Simulation summary

formula	symmetry	method	θ$_D$ from the mean sound velocity [K]
Ba2ZnO2Br2	C2/m	HSE06	204.2
AgNaSn2Cl6	R3	PBEsol	95.61
Sr$_2$PdAg intermetallic	No. 160	PBEsol	140.5
B$_2$Ba$_2$O$_6$Sr	No. 12	PBEsol	353.4
Be$_3$MgSeTe$_3$	No. 160	PBEsol	281.6
BiCa$_4$ISSe	No. 119	LDA	278.0
Ti$_2$Zn$_2$Sn intermetallic	No. 65	HSE06	394.9
Ag$_2$CuAl intermetallic	No. 99	PBEsol	282.6
Sc2SeTe	R-3m	PBEsol	306.7
tantalum vanadium molybdenum phosphide TaV$_2$MoP$_4$	No. 25	PBEsol	575.5
Sc6InBi2S3	C2/m	PBEsol	268.6
strontium hafnium zirconium phosphide Sr$_2$HfZrP$_4$	No. 10	PBEsol	369.3